{"formula": "cubic Cs2CuF6K", "sg": "Fm-3m, No. 225", "xc": "PBEsol+DMFT", "maximum dynamically screened moment of a d shell in the paramagnetic state [Bohr magnetons]": 1.796, "largest instantaneous d-shell moment m_inst [Bohr magnetons]": 1.843}
{"formula": "cubic AlCuRhSc", "sg": "F-43m, No. 216", "case": "(110) slab, 6.5 Å film", "xc": "PBEsol+DMFT", "maximum dynamically screened moment of a d shell in the paramagnetic state [Bohr magnetons]": 0.037, "largest instantaneous d-shell moment m_inst [Bohr magnetons]": 1.149, "quasiparticle mass renormalization": 1.031}
{"formula": "rhombohedral Co7Cu", "sg": "R-3m, No. 166", "case": "substitutional iron on the cobalt site (FeCo) (site 4 of 4), 14.3% Fe", "xc": "PBEsol+DMFT", "maximum dynamically screened moment of a d shell in the paramagnetic state [Bohr magnetons]": 1.873, "largest instantaneous d-shell moment m_inst [Bohr magnetons]": 2.422}
{"formula": "CaMnF6", "sg": "C2/m", "case": "(100) surface, 3.9 Å film", "xc": "PBEsol+DMFT", "maximum dynamically screened moment of a d shell in the paramagnetic state [Bohr magnetons]": 2.938, "largest instantaneous d-shell moment m_inst [Bohr magnetons]": 3.086}
{"formula": "NbW4Mo", "sg": "C2/m", "case": "(100) surface, 3.9 Å film", "xc": "PBEsol+DMFT", "maximum dynamically screened moment of a d shell in the paramagnetic state [Bohr magnetons]": 0.093, "largest instantaneous d-shell moment m_inst [Bohr magnetons]": 1.756, "quasiparticle mass renormalization": 1.043}
{"formula": "monoclinic AuMnO3", "sg": "P21/m, No. 11", "case": "neutral oxygen vacancy defect (VO) (next to 1 Au and 2 Mn), 30-atom cell", "xc": "PBEsol+DMFT", "remark": "not the ground state", "maximum dynamically screened moment of a d shell in the paramagnetic state [Bohr magnetons]": 3.932, "largest instantaneous d-shell moment m_inst [Bohr magnetons]": 4.018}
{"formula": "orthorhombic Mo3S4Te4W", "sg": "Pmm2, No. 25", "case": "neutral tellurium vacancy defect (VTe) (next to 3 Mo), 24-atom cell", "xc": "PBEsol+DMFT", "maximum dynamically screened moment of a d shell in the paramagnetic state [Bohr magnetons]": 0.193, "largest instantaneous d-shell moment m_inst [Bohr magnetons]": 1.802}
{"formula": "MgNi2O4", "sg": "Cmcm", "xc": "PBEsol+DMFT", "maximum dynamically screened moment of a d shell in the paramagnetic state [Bohr magnetons]": 0.834, "largest instantaneous d-shell moment m_inst [Bohr magnetons]": 1.410}